Calculated properties

Within DFT-r2SCAN, an unsupported (010) film with a thickness of 0.62 nm, made of TiSi₂ (space group Fddd) (9-atomic-layer slab, a shortest and c longest, Si termination on both sides, each cut 0.72 Å above the next Ti plane, ordered F overlayer adsorbed on the top side at a coverage of 4.9 atoms nm⁻²) is found to have a relaxed interlayer distance between layers 1 and 2 from the top of 0.433 Å, a relaxed interlayer distance between layers 2 and 3 from the top of 1.033 Å and a relaxed interlayer distance between layers 3 and 4 from the top of 0.398 Å.
Within CCSD(T)//ωB97X-D3(BJ), the reaction Ni(CO)(PF₃)(g) + e⁻ → Ni(PF₃)(g) + CO⁺(g) + 2e⁻ (remark: not checked against measurements; some of this molecule's thresholds have a large triples correction) is found to have an Eth (thermochemical, 0 K) of 15.84 eV.